## lithium tungsten oxide (Li2WO4) (space group I-42d)
PBE0 results
net magnetic moment: 0.0 μB/atom

## Sr-Sc-Sn compound Sr2ScSn2 (space group P4/mbm)
DFT (r2SCAN) results
net magnetic moment: 0.0 μB/atom

## ThRuZn (space group Pnma)
DFT-PBEsol results
net magnetic moment: 0.0 μB/atom

## Al2C3SiSr (space group P42/mmc)
DFT (r2SCAN) results
net magnetic moment: 0.0 μB/atom

## Ni-Cu-Sn compound NiCuSn2 (space group P-3m1)
DFT (r2SCAN) results
net magnetic moment: 0.0 μB/atom

## cesium zinc chloride (CsZnCl3) (space group P63/mmc)
r2SCAN+rVV10 results
net magnetic moment: 0.0 μB/atom

## RbYZnTe3 (space group Pnma)
r2SCAN+rVV10 results
net magnetic moment: 0.0 μB/atom

## CdO6P2 (space group C2/c)
r2SCAN+rVV10 results
net magnetic moment: 0.0 μB/atom

## Ho2O2Se (space group P-3m1)
DFT (r2SCAN) results
remark: 4f moments left out
net magnetic moment: 0.0 μB/atom

## CsIr2B2 (space group I4/mmm)
DFT (r2SCAN) results
net magnetic moment: 0.0 μB/atom

## CsS3TeZr2 (space group I4/mmm)
r2SCAN+rVV10 results
net magnetic moment: 0.0 μB/atom

## Mg-Pt compound MgPt2 (space group I4/mcm)
DFT-PBE results
net magnetic moment: 0.0 μB/atom

## SrAu (space group Pm-3m)
DFT-PBE results
net magnetic moment: 0.0 μB/atom

## Cl6Hg7P4 (space group Pa-3)
r2SCAN+rVV10 results
net magnetic moment: 0.0 μB/atom

## Ca2ZnO2Br2 (space group I4/mmm)
r2SCAN+rVV10 results
net magnetic moment: 0.0 μB/atom

## calcium antimonide (Ca2Sb) (space group I4/mmm)
r2SCAN+rVV10 results
net magnetic moment: 0.0 μB/atom

## Ac-Pt compound Ac2Pt (space group Fd-3m)
DFT (r2SCAN) results
net magnetic moment: 0.0 μB/atom

## Ba-La-Bi compound Ba2La2Bi3 (space group I213)
DFT-PBE results
net magnetic moment: 0.1 μB/atom

## wurtzite OZn
DFT (r2SCAN) results
net magnetic moment: 0.0 μB/atom
lab value: OZn (P63mc): saturation moment per atom 0.0045 μB (298 K, defect-induced magnetism, 480 nm thick film, maximum versus thickness; bulk is diamagnetic, SQUID magnetometry)

## RhCu6Au (space group Cmcm)
DFT (r2SCAN) results
net magnetic moment: 0.0 μB/atom

## NdOS (space group Cmce)
DFT (r2SCAN) results
remark: 4f moments left out
net magnetic moment: 0.0 μB/atom

## PbAc2I2 (space group R-3m)
vdW-DF3-opt2 results
net magnetic moment: 0.0 μB/atom

## sodium bismuth nickel oxide (NaBiNi2O6) (space group P312)
DFT (r2SCAN) results
net magnetic moment: 0.0 μB/atom

## S3SiSn (space group Pna21)
r2SCAN+rVV10 results
net magnetic moment: 0.0 μB/atom